Simulation summary

| formula | symmetry | functional | shear modulus μ [GPa] | tensile modulus [GPa] | Poisson coefficient | crystal density [g/cm³] | modulus of hydrostatic compression [GPa] | AU |
|---|---|---|---|---|---|---|---|---|
| Sr2Cu(BO3)2 | P2_1/c | DFT-r2SCAN | 33.2 | 88.3 | 0.33 | 4.36 | 77.2 | 1.5 |
| MgRu2Ge2 | P4/mbm | DFT-r2SCAN | 56.8 | 154 | 0.35 | 8.31 | 176 | 2.5 |